First-principles data

* Ba$_{2}$Fe$_{2}$LiN$_{3}$ (C2/c): DFT (r2SCAN) heat capacity per unit mass at constant volume and 298 K 0.378 J g⁻¹ K⁻¹
* CaCrLaO$_{6}$Ta (Pc): r2SCAN+U and HSE06 (remark: signs depend on the cell's orientation) piezo constant e11 0.02 C m⁻², piezo constant e12 -0.19 C m⁻², piezo constant e13 -0.29 C m⁻², piezo constant e15 0.08 C m⁻², piezo constant e24 -0.06 C m⁻², piezo constant e26 -0.05 C m⁻²
* RbCaAs (P4/nmm), at 300 K: r2SCAN+rVV10 median mean free path of heat-carrying phonons 5.6 nm, median phonon group velocity (heat-carrying modes) 1.8 km s⁻¹, median relaxation time τ of the heat carriers 3.7 ps
* AsCrO$_{6}$Sr (P312), at 600 K: r2SCAN+U lattice contribution to the thermal conductivity parallel to a 3.0 W/(m·K), κ$_{ph}$ ∥ b 3.0 W/(m·K), lattice thermal conductivity along the c axis 1.8 W/(m·K)
* olivine-type ErGeNaO$_{4}$, at 300 K: DFT (r2SCAN) 50% thermal conductivity accumulation frequency at 100 nm grain size 69 cm-1, 90% thermal conductivity accumulation frequency at 100 nm grain size 177 cm-1
* As$_{6}$Ba$_{2}$O$_{11}$ (P1): DFT (r2SCAN) (remark: signs depend on the cell's orientation) nonlinear optical coefficient d$_{14}$ -0.28 pm/V, nonlinear optical coefficient d$_{16}$ 0.26 pm/V, nonlinear optical coefficient d$_{31}$ -0.23 pm/V, nonlinear optical coefficient d$_{12}$ -0.11 pm/V
* H$_{6}$Li$_{4}$Os (R$\bar{3}$c): DFT (r2SCAN) frequency of the strongest IR mode 1590 cm-1, integrated IR intensity (strongest peak) 2736 km/mol, infrared intensity sum 9348 km/mol, highest longitudinal-optic (LO) polar mode frequency 1710 cm-1
* CuS$_{3}$ScSr (Cmcm), electrons as charge carriers: r2SCAN + SOC (remark: The undoped crystal's own electrons and holes change the coefficient by 10 μV/K or more up to 10¹⁸ per cm³ at 900 K, and the second set's often at heavier doping and lower temperature too. Those values hang on the gap, and on giving electrons and holes the same relaxation time. r2SCAN usually makes a gap too narrow. HSE06 gives these bands a gap of 1.88 eV) Seebeck coefficient at 300 K and a carrier concentration of 1e+18 cm⁻³ -476 uV/K, Seebeck coefficient at 300 K and a carrier concentration of 1e+19 cm⁻³ -282 uV/K, Seebeck coefficient at 300 K and a carrier concentration of 1e+20 cm⁻³ -114 uV/K, Seebeck coefficient at 300 K and a carrier concentration of 1e+21 cm⁻³ -36 uV/K
* Ag$_{3}$C$_{6}$KMnN$_{6}$ (P312): DFT (r2SCAN) one-dimensional rms displacement of K atoms at 0 K 0.069 Å, one-dimensional rms displacement of Ag atoms at 0 K 0.059 Å, one-dimensional rms displacement of Mn atoms at 0 K 0.051 Å, one-dimensional rms displacement of C atoms at 0 K 0.079 Å, one-dimensional rms displacement of N atoms at 0 K 0.081 Å
* Cs$_{2}$NaO$_{4}$V (P2$_{1}$/m): DFT (r2SCAN) lattice vibrational free energy at 50 K 52 meV per atom, lattice vibrational free energy at 100 K 48 meV per atom, lattice vibrational free energy at 200 K 29 meV per atom, lattice vibrational free energy at 298 K 2 meV per atom, lattice vibrational free energy at 600 K -119 meV per atom, lattice vibrational free energy at 1000 K -337 meV per atom
* BaCo2Sn2O7 (C2/m): r2SCAN+U and PBEsol+U highest longitudinal-optic (LO) polar mode frequency 771 cm-1
* CuF$_{5}$Ge (Immm): DFT (r2SCAN) (remark: has imaginary modes; may be too low, without LO-TO splitting) phonon cutoff frequency 656 cm-1
* SeTeZn$_{2}$ (R3m), electrons as charge carriers: HSE06 + SOC maximum S²σ/τ at 300 K 1.5 ×10¹⁰ W/(m K² s), maximum S²σ/τ at 600 K 4.1 ×10¹⁰ W/(m K² s), maximum S²σ/τ at 900 K 7.4 ×10¹⁰ W/(m K² s)
* As2SeS2 (P21/c), electrons: HSE06 + SOC Seebeck coefficient at 300 K and a carrier concentration of 1e+18 cm⁻³ -446 uV/K, Seebeck coefficient at 300 K and a carrier concentration of 1e+19 cm⁻³ -252 uV/K, Seebeck coefficient at 300 K and a carrier concentration of 1e+20 cm⁻³ -90 uV/K, Seebeck coefficient at 300 K and a carrier concentration of 1e+21 cm⁻³ -9 uV/K
* BeCdS$_{2}$ (I$\bar{4}$2d), free holes: r2SCAN + SOC maximum S²σ/τ at 300 K 16 ×10¹⁰ W/(m K² s), maximum S²σ/τ at 600 K 45 ×10¹⁰ W/(m K² s), maximum S²σ/τ at 900 K 64 ×10¹⁰ W/(m K² s)
* As2 Ba1 Ca1 O7 (P-1, #2), electrons in the conduction band: HSE06 + SOC Seebeck coefficient at 600 K and a carrier concentration of 1e+18 cm⁻³ -490 uV/K, Seebeck coefficient at 600 K and a carrier concentration of 1e+19 cm⁻³ -294 uV/K, Seebeck coefficient at 600 K and a carrier concentration of 1e+20 cm⁻³ -122 uV/K